Simulation summary

r²SCAN gives CuH4K2Li (Fddd) a distance to the next valence band of 0.07 eV.

r2SCAN+U+rVV10 gives Cl7Mn2Na2 (C2/m) an energy above hull of 76 meV/atom and a density of 2.27 g/cm³.

r2SCAN+rVV10 shifted to the HSE06 gap gives BaF12V2 (C2) a refractive index at 589 nm (nearly perpendicular to the ab plane) of 1.72, a refractive index at 589 nm (at 6° from a) of 1.74 and a refractive index at 589 nm (along b) of 1.74.

r2SCAN+rVV10 shifted to the HSE06 gap gives AtBiCdO2 (P21/m) a refractive index at 589 nm (along b) of 2.49, a refractive index at 589 nm (at 44° from c) of 2.57 and a refractive index at 589 nm (at 36° from a) of 2.68.

r²SCAN gives Co4Ge2ScSn4 (I-42m) a mean Bader charge (Sc) of 1.57 e, a mean Bader charge (Co) of -0.48 e, a mean Bader charge (Sn) of 0.16 e and a mean Bader charge (Ge) of -0.14 e.

r2SCAN+rVV10 gives La4SnSb2 (I-42d) a field gradient Vzz (Sb) of 7.35 ×10²¹ V/m², a field gradient's asymmetry (Sb) of 0.21, a quadrupole coupling size (Sb) of 96.5 MHz and a highest NQR line (Sb) of 28.7 MHz.

r²SCAN gives Sr2Pd3PtSn4 (P-4m2) a density of 8.32 g/cm³.

r²SCAN predicts that LiCoTiSe3 (P21/m) has a mean electron mass of 1.30 m_e.

r²SCAN gives Ca2LaNi (Cmcm) a mean Bader charge (Ca) of 1.12 e, a mean Bader charge (La) of 0.11 e and a mean Bader charge (Ni) of -2.19 e.

r2SCAN+rVV10 gives Cs2O3Pb2 (I213) an electron density of states mass of 1.3 m_e, an effective density of conduction states at 300 K of 3.7e+19 per cm³, a distance to the next conduction band of 0.00 eV, a hole mass of 0.43 m_e, a hole density of states mass of 0.40 m_e and an effective density of valence states at 300 K of 6.3e+18 per cm³.

HSE predicts that La4N2Se2Te (C2/m) has a calculated least direct gap of 1.74 eV, a calculated band gap with spin-orbit coupling of 1.55 eV and a calculated least direct gap with spin-orbit coupling of 1.63 eV.

r²SCAN predicts that Pd2Pt3Ti3 (Immm) (remark: metallic, and in good metals electrons carry most of the heat) has a bulk over shear modulus of 3.32, a longitudinal sound speed of 4.71 km/s, a transverse sound speed of 2.18 km/s, a mean sound speed of 2.46 km/s, a Debye temperature of 294 K and a minimum lattice thermal conductivity of 0.82 W/(m K).